At the r2SCAN+rVV10 level, the Pm-3m PrCd(110)/P4/mmm manganese aluminum (201) interface shows a work of separation of 2.26 J/m^2, a shortest film–substrate distance of 2.76 Å and a work function of PrCd minus that of MnAl of -0.907 eV.
According to r2SCAN+rVV10, Im-3m Mo(110) on P-3m1 SrMg2Sb2(10-11), fit 2 (remark: this method failed a lab check: work of separation) has a work of separation of 1.69 J/m^2.
At the r2SCAN+rVV10 level, the P21 ditellurium pentoxide (10-1)/R-3c alumina(0001) interface shows a work of separation of 1.37 J/m^2, a shortest film–substrate distance of 1.79 Å and an interface dipole potential of 0.637 eV.
According to r2SCAN+rVV10, Fm-3m Au(111) on Imma BaAg2(011) has a work of separation of 1.73 J/m^2, a shortest film–substrate distance of 2.78 Å and a work function of Au minus that of BaAg2 of 2.95 eV.
According to r2SCAN+rVV10, the P-4m2 InGaP2(100) [zincblende (110)]/C2/c lithium orthotantalate (001) interface has a work of separation of 0.598 J/m^2, a shortest film–substrate distance of 2.21 Å and an interface dipole potential of 0.726 eV.
According to r2SCAN+rVV10, the I4/mmm K2MgH4(001)/Fd-3m silicon(100) interface has a work of separation of 1.05 J/m^2, a shortest film–substrate distance of 1.73 Å and an interface dipole potential of -5.16 eV.
According to r2SCAN+rVV10, I4/mcm TlSe(100) on I4/mmm Ba2ZnN2(110) has a work of separation of 0.705 J/m^2, a shortest film–substrate distance of 1.93 Å and an interface dipole potential of 2.11 eV.
At the r2SCAN+rVV10 level, the Fm-3m iridium(100)/P-4m2 InGaP2(112) [zincblende (110)] interface (remark: this method failed a lab check: work of separation) shows a work of separation of 3.96 J/m^2.